r²SCAN predicts that HfNbMoZn (P4mm) has a CIE L* of 77, an a* value of 2, a b* coordinate in CIELAB colour space of 2 and a C* (CIELAB color) of 3.

r²SCAN predicts that La6Ru2Zn (C2/m) has a mean Bader charge on lanthanum atoms of 0.78 e, a mean Bader charge on ruthenium atoms of -1.63 e and a mean Bader charge on zinc atoms of -1.41 e.

r²SCAN predicts that ordered CaMg1.5Cd0.5 (P63/mmc) has a plasma energy of 3.86 eV, an rms band velocity at the Fermi level of 5.47 ×10⁵ m/s, a product of electrical resistivity ρ and carrier mean free path λ of 19.2 ×10⁻¹⁶ Ω m², a lowest Drude plasma frequency of 3.77 eV, a largest principal value of ωp of 4.02 eV and a product of bulk resistivity and mean free path (ρ0λ) along the optimal axis of 18.1 ×10⁻¹⁶ Ω m².

r²SCAN gives Li4ScF7 (F-43m) a computed minimum direct band gap of 7.77 eV.

r²SCAN+U+rVV10 gives Rb4NaMn3Br12 (Im-3m) a D(EF) of 0.25 per eV per atom.

r²SCAN predicts that NdCuGa3 (I4mm) has a mean Bader charge on neodymium atoms of 1.48 e, a mean Bader charge on copper atoms of -0.61 e and a mean Bader charge on gallium atoms of -0.29 e.

r²SCAN predicts that ordered BaZn2In0.5Al1.5 (P-4m2) has a number of 5p electrons per indium atom in filled states of 2.8, an occupied In 5p band center relative to the Fermi level of -2.50 eV, a number of 3p electrons per aluminum atom in filled states of 3.0 and an occupied Al 3p band center relative to the Fermi level of -2.07 eV.

r²SCAN predicts that Cu6AuGa2 (Immm) has a CIE L* of 87, an a* value of 4, a b* coordinate in CIELAB colour space of 11 and a C* (CIELAB color) of 12.

r²SCAN gives RaAgF6 (R-3m) a computed energy gap Eg in the insulating spin channel of 1.85 eV.

r²SCAN shifted to the HSE06 gap predicts that TlAs2O6 (P-31m) has a n(E ⊥ c) at 589 nm of 2.09 and a refractive index at 589 nm for light polarized along c of 2.21.

r²SCAN+rVV10 gives TlGaTe2 (I4/mcm) a Bader volume averaged over Tl sites of 28.5 Å3, a Bader volume averaged over Ga sites of 17.1 Å3 and a Bader volume averaged over Te sites of 38.4 Å3.

r²SCAN predicts that Ti2VIr (P42/mmc) has a total magnetic moment per atom of 0.00 μB/atom.